Simulation summary

DFT (r2SCAN) run on Ni3CuAs2Se2 (space group P-3m1) finished: bulk modulus K = 124 GPa
DFT (r2SCAN) run on GdCr2Ge2 (space group I4/mmm) finished: net magnetic moment μ = 1.42 μ_B/atom
r²SCAN+rVV10 run on L21 Rh2MnAl finished: atomic volume = 13.5 Å3/atom
DFT (r2SCAN) run on CaPtPb (space group P-62m) finished: net magnetic moment μ = 0.00 μ_B/atom